## amorphous multicomponent oxide with In, Ga and Zn cations in a mole ratio of 2:1:2, In atom (neighbours O at 2.08, 2.13, 2.25 and 2.35 Å; nearest metal Zn at 3.19 Å; 2.1 Å from the defect) with the most spin in its sphere at an O vacancy (charge +1; the missing O was bonded to 3 In; nearest metals In at 2.1 Å, In at 2.2 Å, In at 2.6 Å, In at 3.3 Å and Zn at 3.5 Å)
r2SCAN results
remark: a learned potential made the glass; this form is never the stable one in HSE06
s-projected atomic spin population (PAW sphere): 0.099 electrons
p-projected spin density integrated over the atomic PAW sphere: 0.079 electrons
net spin of d character in the atom's projector augmented-wave sphere: 0.007 electrons

## α-cristobalite SiO2(101) with 4.9 single silanols per nm², reaction O-H* + SiMeCl3 → O-SiMeCl2* + HCl (first ligand exchange), 1.63 nm² cell
HSE06-D3(BJ)//r2SCAN+rVV10 with a CCSD(T) cluster correction results
remark: r2SCAN+rVV10 missed its lab check on barriers
intrinsic activation energy (adsorbed state to transition state): 0.93 eV
TS energy relative to isolated reactants: 0.36 eV
reverse energy barrier from the product state before desorption: 1.44 eV
overall Ea (max. rise from any state to a later state, incl. desorption): 0.93 eV

## the reaction TaCl* → Ta* + Cl* on Al-terminated Al3Ta(110)
optB88-vdW//rev-vdW-DF2 results
remark: this method puts whole depositions too far uphill
reaction energy for separately adsorbed reactants and products: 0.77 eV

## reaction Rh(acac)2* + H* → Rh(acac)* + Hacac* on Al/Rh-terminated RhAl(110), Hacac: acetylacetone (enol), acac: acetylacetonate
RPBE//rev-vdW-DF2 results
remark: the barrier may be far too high, as the path may not begin at the reactant's lowest pose; only an estimate, as no saddle converged
energy barrier measured from the isolated adsorbed reactants: 1.11 eV

## amorphous InGaZnO4, O atom (neighbours Ga at 1.89 Å (which has 4 O), Ga at 2.08 Å (5 O), In at 2.27 Å (6 O), In at 2.31 Å (4 O); 2.75 Å from the defect) at an O vacancy holding one H (charge 0; as H on metal; the missing O was bonded to 1 In, 1 Ga and 1 Zn; nearest metals Ga at 1.8 Å, Zn at 2.1 Å, In at 2.5 Å, Zn at 2.7 Å and Zn at 3.2 Å)
r2SCAN results
remark: a learned potential made the glass; it may ionize in a larger cell; this form is never the stable one in HSE06
s-projected atomic spin population (PAW sphere): 0.009 electrons
p-projected spin density integrated over the atomic PAW sphere: 0.045 electrons

## hydrogen adatom on CO-precovered ruthenium (0001) (7.5 × 10¹⁴ CO per cm²), periodic surface cell of 1.59 square nanometres
rev-vdW-DF2 results
nearest-neighbour H_ads–Ru_surf distance: 1.85 Å

## acetone adsorbed on Si(100)-(2×1), with one OH and one H on each dimer, and every OH on the same side of the row, molecularly adsorbed at 0.85 per nm²
ωB97M-V//r2SCAN+rVV10 results
remark: not checked against measurements; at best metastable, as a reacted form is lower in r2SCAN+rVV10
binding energy to the surface (negative if bound): -0.68 eV

## Pt in Fm-3m, no. 225, C diffusing interstitially
RPBE on rescaled r2SCAN geometries results
remark: the same calculation in r2SCAN missed its lab check on diffusivities; run without spin, though r2SCAN would give the crystal moments
migration energy for three-dimensional diffusion excluding zero-point energy: 1.03 eV
3D diffusion barrier with r2SCAN zero-point correction: 1.00 eV

## ordered Hf0.5Zr0.5O2 in Pc, no. 7, nearest-neighbor Si_Hf–Si_Hf pair, polar orthorhombic phase, alternating Hf/Zr (001) layers, charge state 0
r2SCAN results
O Bader charge (one atom, 1.1 Å from the defect center): -1.43 e
O Bader charge (one atom, 1.7 Å from the defect center): -1.43 e
O Bader charge (one atom, 2.1 Å from the defect center): -1.45 e
O Bader charge (one atom, 2.4 Å from the defect center): -1.40 e
average net Bader charge of 3 oxygen atoms at a distance of 2.7 Å from the defect centre: -1.47 e
O Bader charge (one atom, 2.9 Å from the defect center): -1.32 e

## CF2CFCF2 + F channel of gas-phase C3F6 dissociation, parent molecule: hexafluoropropene
r2SCAN-D4//ωB97X-D3(BJ) results
remark: not checked against measurements
bond dissociation energy at 0 K: 4.81 eV

## (001)-stacked superlattice of perovskite-structured SrTiO3 and BaTiO3, 1 and 1 cation planes in turn, stress-free, space group Cm, pseudocubic axes a ≤ b
PBEsol results
remark: not checked against measurements; the cell is polar, so this may be a frozen ferroelectric's response; omits the quantum motion that keeps real SrTiO3 non-polar
ionic polarization calculated from formal charges: 18.8 μC/cm²

## dipolar dissociation (DD) channel e⁻ + HfH2 → H⁻ + [HfH]⁺ + e⁻ (gas phase)
B2GP-PLYP-D3(BJ)//ωB97X-D3(BJ) results
remark: not checked against measurements
thermodynamic threshold energy at 0 K: 9.05 eV